| crystal | space group | method | remark | p-type Fermi-level pinning energy relative to the valence band maximum [eV] | n-type doping limit below the CBM [eV] |
|---|---|---|---|---|---|
| CaCuSb | P63/mmc, no. 194 | r²SCAN with HSE06 band edges | - | -1.64 | 0.44 |
| AgCdInS3 | Cm, no. 8 | r²SCAN+rVV10 with HSE06 band edges | - | 0.35 | 0.17 |
| kesterite-type copper zinc tin sulphide | - | r²SCAN with HSE06 band edges | - | 0.22 | 0.46 |
| Ag2B2SeS3 | C2 | r²SCAN with HSE06 band edges | - | -0.05 | 1.75 |
| Ba4RhSbO8 | Cmmm | r²SCAN with HSE06 band edges | - | 0.85 | 0.08 |
| Mg2HgTe3 | Cc, no. 9 | r²SCAN+rVV10 with HSE06 band edges | - | 0.27 | 0.29 |
| ordered MgSe0.75S0.25 | Pmn21, no. 31 | r²SCAN+rVV10 with HSE06 band edges | - | 0.39 | -0.58 |
| C6H5K2NaO7 (dipotassium sodium citrate) | P-1, no. 2 | r²SCAN+rVV10 with HSE06 band edges | only lower bounds | 2.01 | 2.48 |
| Mg3V2O8 (magnesium orthovanadate) | R-3m, no. 166 | r²SCAN with HSE06 band edges | only lower bounds | 2.46 | 0.54 |
| ordered Ga0.5Al0.5N | Pmc21, no. 26 | r²SCAN with HSE06 band edges | - | 0.30 | -0.49 |
| Sr2ZnP2 | Ibam | r²SCAN+rVV10 with HSE06 band edges | - | -0.08 | 0.25 |
| BiSiSe3 | R-3, no. 148 | r²SCAN+rVV10 with HSE06 band edges | - | -0.23 | 0.26 |